Simulation summary

[PET-OMAD-S (machine-learned potential)] ordered Ge0.75Sn0.25O2 (No. 12): Voigt–Reuss–Hill shear modulus = 117.7 GPa, Young's modulus (Voigt–Reuss–Hill average) = 297.8 GPa, ν (Hill average) = 0.265, polycrystalline longitudinal elastic wave velocity vl = 7.596 km s⁻¹, vt (polycrystal) = 4.294 km s⁻¹, Debye characteristic temperature from elastic data = 658.4 K
[BEEF-vdW] CdHg5Te6 (No. 156), uniaxial [0001] strain of +1.6%: V/N = 38.4 Å³ per atom
[rMS-RPBEl] B11 TiAu (No. 129): electronic DOS in a window of about ±0.2 eV centered on the Fermi energy = 0.521 states/eV per atom, mean Fermi speed = 4.299 10⁵ m/s
[HSE06+D3] ScBrI2 (No. 12), at 1.5 gigapascals: cell parameter a = 12.65 Å, b lattice parameter = 5.686 Å, lattice constant c = 7.855 Å, crystallographic density Dx = 4.735 g/cc, average nearest-neighbour interatomic distance = 2.742 Å, minimum first-shell coordination distance d_min of Sc = 2.637 Å